We ran SCAN on Sc3In2Ga3 (P-6m2) and found that its calculated band gap is 0.00 eV. When ordered PbS0.2Te0.8 (R3m, no. 160) is calculated with PBEsol, the V/N is 41.7 Å^3/atom.